Simulation summary

| formula | symmetry | system | method | E_vac − E_VBM [eV] |
|---|---|---|---|---|
| Rb4P2S6·6H2O(100) | P21/c | a half-occupied layer of H termination above H, O, H, O, H, a half-occupied layer of H and Rb, from the bulk band edges | DFT (r2SCAN) | 4.5 |
| MgV2O5 | Cmcm | (001) surface, ending in O over V, from the bulk band edges | r2SCAN+U | 5.5 |
| Nb2Ir2InSb | I-42d | (101) surface, ending in half a plane of Ir over NbSb, from the bulk band edges | DFT (r2SCAN) | 4.4 |
| BaCuScS3(100) | Cmcm | BaCuScS3 termination above BaCuScS3, from the bulk band edges | DFT (r2SCAN) | 4.0 |
| Cu2Ga2TeSe3(110) | C2 | Cu termination above Se, from the bulk band edges | hybrid DFT (HSE06) | 5.3 |
| Sr6YRh(BO3)6 | R-3 | (10-11) surface, ending in half a plane of YO2 over B, from the bulk band edges | hybrid DFT (HSE06) | 6.0 |
| SrAl2SiO3N2(010) | P212121 | Sr termination above N (out of AlN), Al (out of AlN) and O, from the bulk band edges | DFT (r2SCAN) | 6.0 |
| copper selenophosphate (Cu3PSe4) | I-42m | (110)-oriented surface, CuPSe2 termination above Se, from the bulk band edges | hybrid DFT (HSE06) | 6.1 |
| BiCu2O4(110) | I41/a | O termination above Bi, from the bulk band edges | DFT (r2SCAN) | 5.5 |
| AgMo3O6(PO4)2(10-1) | P21/m | Ag (out of AgMo) termination above 2 O, Mo, O, O, O, O, Mo (out of AgMo) and P, from the bulk band edges | r2SCAN+U | 6.4 |
| ZnInF3(041) | Cmcm | F termination above In, Zn, F and F, from the bulk band edges | hybrid DFT (HSE06) | 5.2 |
| Cu2InGaTe4(001) | I-42m | a half-occupied layer of Cu termination above 2 Te, from the bulk band edges | r2SCAN+rVV10 | 4.6 |
| Mg4VO5 | I4/m | (001) surface, ending in Mg4VO5 over Mg4VO5, from the bulk band edges | hybrid DFT (HSE06) | 2.9 |
| Mg2B24C(001) | P-4n2 | a half-occupied layer of B termination above Mg, from the bulk band edges | DFT (r2SCAN) | 5.1 |
| SrGa2(P2O7)2(112) | P-1 | O termination above a half-occupied layer of O and O, from the bulk band edges | DFT (r2SCAN) | 9.1 |
| C12H8N4S4Zn(110) | C2/c | H termination above S (out of CS), S, C (out of CS), S and C, from the bulk band edges | r2SCAN+rVV10 | 5.8 |
| AgMg2InTe4(110) | I-42m | AgInTe2 termination above Mg2Te2, from the bulk band edges | r2SCAN+rVV10 | 5.7 |
| Ag2TeSeS2(11-1) | Cc | 0.5 Ag (out of AgSe) termination above S, from the bulk band edges | hybrid DFT (HSE06) | 5.8 |
| NaMn(CN)3 | R-3 | (11-20) surface, ending in N (out of CN2) over C, N, CN (out of CN2), C, Na2Mn2, C and CN2, from the bulk band edges | hybrid DFT (HSE06) | 6.5 |
| pyrite-type zinc disulfide(110) | - | S termination above Zn2S2, from the bulk band edges | hybrid DFT (HSE06) | 5.9 |
| C12H10Cl3N2Sb(001) | P-1 | Cl termination above 5 H, from the bulk band edges | r2SCAN+rVV10 | 6.0 |
| lead diselenide (PbSe2) | C2/m | (110)-oriented surface, Se termination above Pb, from the bulk band edges | r2SCAN+rVV10 | 5.3 |
| orthorhombic CaZrO3 | Pnma | (010) surface, ending in CaO over O, from the bulk band edges | DFT (r2SCAN) | 5.0 |
| In3AlO6(10-11) | R-3 | a half-occupied layer of In termination above O and InO2, from the bulk band edges | hybrid DFT (HSE06) | 7.5 |